Calculations on the etch step *RuOCl2 + *Cl → RuOCl3(g) (the Ru is an adatom, and takes Cl from the terrace) on Ru(0001) with 6.0 Cl/nm² on the terrace (1.01 nm^2 surface supercell) with rev-vdW-DF2//r2SCAN+rVV10 (remark: not checked against measurements; a structure isn't fully relaxed; its electronic state is in doubt) yield a barrier height of 0.18 eV and an Ea,rev (from the adsorbed products) of 0.05 eV.